First-principles data

A15 Cr₃Ge, Co substituting for Ge (Co_Ge), site fraction 1/8
functional: OFR2
remark: doubtful: it includes the strain energy of another functional's geometry
substitution energy: 0.84 eV

CaO₄W (space group No. 15), Ba substituting for Ca (Ba_Ca), site fraction 1/4
functional: optB88-vdW
remark: doubtful: it includes the strain energy of another functional's geometry
substitution energy: 0.69 eV

Al₅NbRh₄ (space group No. 123), Ta substituting for Nb (Ta_Nb), site fraction 1/4
functional: r2SCAN
substitution energy: 0.21 eV

CdMgSSe (space group No. 6), Br substituting for S (Br_S) (next to 3 Cd and 1 Mg), site fraction 1/8
functional: r2SCAN
substitution energy: 1.33 eV

Fe₂Ge₃ (space group No. 116), Bi substituting for Ge (Bi_Ge) (5-fold site), site fraction 1/24
functional: rVV10
remark: doubtful: it includes the strain energy of another functional's geometry
substitution energy: 0.70 eV

MoNi₉Ti₂ (space group No. 123), Ag substituting for Ni (Ag_Ni) (site 3 of 4), site fraction 1/36
functional: r2SCAN
substitution energy: 1.50 eV

CoNa₂S₂ (space group No. 72), As substituting for S (As_S), site fraction 1/12
functional: r2SCAN
remark: doubtful
substitution energy: 2.11 eV

RbCuC2 (space group P42/mmc), B substituting for C, 1 in 16
functional: vdW-DF2
remark: doubtful: it includes the strain energy of another functional's geometry
substitution energy: 1.93 eV

AlLiO₆Pb₂ (space group No. 146), Hg substituting for Li (Hg_Li), site fraction 1/4
functional: LDA
remark: doubtful: it includes the strain energy of another functional's geometry
substitution energy: 3.46 eV

MgRu6As4 (space group P-6m2), Au substituting for Ru (4-fold site), 1 in 18
functional: HSE06
substitution energy: 0.80 eV

NiAl2O4 (space group I41/amd), Na substituting for Ni, 1 in 4
functional: SCAN+rVV10
remark: doubtful: it includes the strain energy of another functional's geometry
substitution energy: -1.90 eV

CuK₂S₄V (space group No. 70), Cl substituting for S (Cl_S), site fraction 1/16
functional: r2SCAN
substitution energy: -0.26 eV